Sr2PdPtBi4 (space group Amm2) / r2SCAN+rVV10 / density of states at the Fermi level 0.35 per eV per atom
LaAg2Sb2 (space group Cmcm) / r2SCAN+rVV10 / density of states at the Fermi level 0.31 per eV per atom
SrYIr4 (space group F-43m) / r²SCAN / density of states at the Fermi level 0.96 per eV per atom
NiRu3Rh2 (space group P-1) / r²SCAN / density of states at the Fermi level 1.10 per eV per atom
MgFe2Al10 (space group Cmcm) / r²SCAN / density of states at the Fermi level 0.26 per eV per atom
AgSeO3 (space group P21/m) / r2SCAN+rVV10 / density of states at the Fermi level 0.35 per eV per atom
MgPt4In3 (space group I4/mmm) / r²SCAN / density of states at the Fermi level 0.28 per eV per atom
CaZnIn3 (space group I4mm) / r²SCAN / density of states at the Fermi level 0.18 per eV per atom
La2MgIr3P4 (space group P-4m2) / r²SCAN / density of states at the Fermi level 0.33 per eV per atom
Sc2Mg2Cu2AgZn (space group P-4m2) / r²SCAN / density of states at the Fermi level 0.59 per eV per atom
SrPtZnGa (space group R3m) / r²SCAN / density of states at the Fermi level 0.39 per eV per atom
Fe14CoGe (space group Cmmm) / r²SCAN / density of states at the Fermi level 0.49 per eV per atom
La2Cu3Zn2 (space group C2/m) / r²SCAN / density of states at the Fermi level 0.70 per eV per atom
Mg7Ir2Au2 (space group P-1) / r²SCAN / density of states at the Fermi level 0.38 per eV per atom
Rh4AuZnGa2 (space group P4/mmm) / r²SCAN / density of states at the Fermi level 0.79 per eV per atom
LaPdCu (space group C2/m) / r²SCAN / density of states at the Fermi level 0.60 per eV per atom
TiVMo3 (space group Cmcm) / r²SCAN / density of states at the Fermi level 0.90 per eV per atom
Mn6Co5Ni (space group Immm) / r²SCAN / density of states at the Fermi level 0.68 per eV per atom
Ba3In3Ga (space group C2/m) / r²SCAN / density of states at the Fermi level 0.49 per eV per atom
LiRhPtGa (space group F-43m) / r²SCAN / density of states at the Fermi level 0.27 per eV per atom
Ti3PtN (space group Imma) / r²SCAN / density of states at the Fermi level 0.55 per eV per atom
NbV2C (space group Cmcm) / r²SCAN / density of states at the Fermi level 0.43 per eV per atom
Ba2Rh4SnSb3 (space group P-4m2) / r²SCAN / density of states at the Fermi level 0.60 per eV per atom
Sr3In2Ge2 (space group Immm) / r²SCAN / density of states at the Fermi level 0.26 per eV per atom